Mg substituting for Sb in BaCuSbSe3 [P-1] (1 in 6) was studied in r2SCAN+SOC (remark: doubtful: it includes the strain energy of another functional's geometry), where its substitution energy E_sub equals -2.68 eV.
Within PBEsol, a Sb(Te) center (site 2 of 2) in ordered BaSe₀.₂₅Te₀.₇₅ [Pmmm] (on 1 of 12 sublattice sites) is found to have a substitution energy E_sub of 2.51 eV.
A Bi(Si) center in Mg₂GeSiN₄ [Pmn2₁] (on 1 of 4 sublattice sites) was studied in PBEsol, where its substitution energy E_sub equals 6.24 eV.
Within r2SCAN, Al substituting for In in ScPt6In [P4/mmm] (1 in 4) is found to have a substitution energy E_sub of -1.01 eV.
Within r2SCAN, an As(Te) center (4-fold site) in AuInTe₂ [P2₁] (on 1 of 16 sublattice sites) (remark: doubtful: it includes the strain energy of another functional's geometry) is found to have a substitution energy E_sub of 0.86 eV.
Pb substituting for Ge in chalcopyrite ZnGeAs2 [I-42d] (1 in 10) was studied in r2SCAN+rVV10, where its substitution energy E_sub equals 0.66 eV.
Within r2SCAN+D4, P substituting for Se (site 2 of 3) in Ba2Se3S [P1] (1 in 18) (remark: doubtful: it includes the strain energy of another functional's geometry) is found to have a substitution energy E_sub of 1.33 eV.
In substituting for Ga (site 1 of 3) in Ga7Te10 [R32] (1 in 14) was studied in r2SCAN, where its substitution energy E_sub equals -0.08 eV.
A Zn(Cd) center (3-fold site) in KCd₄P₃ [R-3m] (on 1 of 16 sublattice sites) was studied in PBEsol, where its substitution energy E_sub equals -0.18 eV.
Within PBEsol, a P(As) center in HfZrAs₂S₂ [C2] (on 1 of 10 sublattice sites) is found to have a substitution energy E_sub of -0.26 eV.
Within r2SCAN+SOC, Se substituting for Ir in IrO2 [Pa-3] (1 in 16) is found to have a substitution energy E_sub of 2.27 eV.
Within PET-OMat-S (machine-learned potential), a Ga(Ti) center in Ti₄Co₇Ge₆ [Im-3m] (on 1 of 8 sublattice sites) is found to have a substitution energy E_sub of 1.70 eV.